Calculated properties

Task: estimate the SevenNet-l3i5 (machine-learned potential) result for Pt2Ni5 in I4/mmm.
Answer: frequency of the lowest Γ-point optical mode (negative values denote imaginary frequencies) 40.44 1/cm

Task: estimate the DFT-LDA result for Cd2HgSTe2 in I-4m2.
Answer: bulk modulus B0 55 GPa

Task: estimate the HSE result for the Hf4ZnAlN2 (11-20) surface in P-6m2 (8.0 Å thick).
Answer: E_vac − EF 3.13 eV

Q: What does HISS+SOC give for the (110) surface of TiTe in Pnma (9.7 Å film) (remark: doubtful)?
A: The CBM depth below vacuum is 4.04 eV.

Task: estimate the r²SCAN result for the HfNiSi2 (1 0 0) surface in P4/nmm (11.0 Å thick).
Answer: surface formation energy 2.03 J/m^2

Q: What does r²SCAN give for tin substituting for aluminum (Sn_Al) in Zr5AlPb2 in C2/c (substitution level 1/4)?
A: The a is 12.64 Å, the lattice parameter b is 11.34 Å, the lattice constant c is 5.604 Å, the ⟨dNN⟩ (dopant site, 10-fold coordination) is 2.951 Å and the ΔV/V (per-atom volumes) is 0.690 %.

Q: What does r²SCAN give for molybdenum substituting for chromium (Mo_Cr) in Sc2CrIr5B2 in P4/mbm (substitution level 1/4)?
A: The electronic DOS in a window of about ±0.4 eV centered on the Fermi energy is 0.370 states/eV per atom, the degree of spin polarisation around EF is 44.17 %, the net spin magnetization integrated over the cell is 9.836 μB and the maximum spin magnetic moment on a single atom is 3.074 μB.

Task: estimate the HSE result for the Ba2MgBi2 (1 0 0) surface in Cmc21 (7.5 Å thick).
Answer: calculated smallest valence-to-conduction band gap at the same k-point 0.536 eV